First-principles data

Compound, Space group, Case, Method, Remark, Result
monoclinic hafnium oxide, #14, interstitial Ru atom, DFT (r2SCAN), -, "d_min(Ru–O), q = +5 1.86 Å; d_min(Ru–O), q = +4 1.91 Å; d_min(Ru–O), q = +3 1.99 Å; d_min(Ru–O), q = +2 2.04 Å; d_min(Ru–O), q = +1 2.07 Å; d_min(Ru–O), q = 0 2.08 Å"
ferroelectric lithium niobate, #161, substitutional Ru on the Nb site, DFT (r2SCAN), -, "d_min(Ru–O), q = -1 1.89 Å; Ru off-site displacement, q = -1 0.13 Å; d_min(Ru–O), q = -2 1.98 Å; Ru off-site displacement, q = -2 0.15 Å; d_min(Ru–O), q = -3 2.01 Å; Ru off-site displacement, q = -3 0.18 Å"
tetragonal barium titanate, -, substitutional Ru on the Ba site, hybrid DFT (HSE06), the perfect host is probably unstable at 0 K, "d_min(Ru–O), q = +2 1.90 Å; Ru off-site displacement, q = +2 1.24 Å; d_min(Ru–O), q = +1 1.88 Å; Ru off-site displacement, q = +1 1.04 Å; d_min(Ru–O), q = 0 1.97 Å; Ru off-site displacement, q = 0 1.06 Å"
YAG (YAG), #230, substitutional Ru on the Y site, DD-RSH-CAM, -, "d_min(Ru–O), q = -3 2.13 Å; Ru off-site displacement, q = -3 1.08 Å"
quartz-type germanium dioxide, -, substitutional Ru on the Ge site, DFT (r2SCAN), -, "d_min(Ru–O), q = -1 1.94 Å; Ru off-site displacement, q = -1 0.66 Å; d_min(Ru–O), q = -2 1.83 Å; Ru off-site displacement, q = -2 0.71 Å"
ferroelectric lithium tantalate, -, substitutional Ru on the Li site, hybrid DFT (HSE06), -, "d_min(Ru–O), q = +5 1.80 Å; Ru off-site displacement, q = +5 0.23 Å; d_min(Ru–O), q = +4 1.91 Å; Ru off-site displacement, q = +4 0.26 Å; d_min(Ru–O), q = +3 1.94 Å; Ru off-site displacement, q = +3 0.28 Å"
rhombohedral yttrium oxyfluoride, -, substitutional Ru on the Y site, DFT (r2SCAN), -, "d_min(Ru–O), q = 0 1.90 Å; Ru off-site displacement, q = 0 0.86 Å; d_min(Ru–O), q = -1 1.95 Å; Ru off-site displacement, q = -1 1.01 Å; d_min(Ru–O), q = -2 2.03 Å; Ru off-site displacement, q = -2 1.10 Å"
sapphire (alumina), -, interstitial Ru atom, hybrid DFT (HSE06), this charge state isn't settled, "d_min(Ru–O), q = -4 2.17 Å"
t-zirconia, -, substitutional Ru on the Zr site, DD-RSH-CAM, -, "d_min(Ru–O), q = +4 1.78 Å; Ru off-site displacement, q = +4 0.19 Å; d_min(Ru–O), q = +1 1.90 Å; Ru off-site displacement, q = +1 0.40 Å; d_min(Ru–O), q = 0 1.90 Å; Ru off-site displacement, q = 0 0.38 Å"
bixbyite indium oxide, #206, interstitial Ru atom, DFT (r2SCAN), -, "d_min(Ru–O), q = +5 1.96 Å; d_min(Ru–O), q = +4 2.01 Å; d_min(Ru–O), q = +3 2.07 Å; d_min(Ru–O), q = +2 2.15 Å"
wurtzite BeO, P63mc, Ru on Be's site, hybrid DFT (HSE06), -, "d_min(Ru–O), q = +3 1.75 Å; Ru off-site displacement, q = +3 0.30 Å; d_min(Ru–O), q = +2 1.83 Å; Ru off-site displacement, q = +2 0.27 Å; d_min(Ru–O), q = +1 1.91 Å; Ru off-site displacement, q = +1 0.30 Å"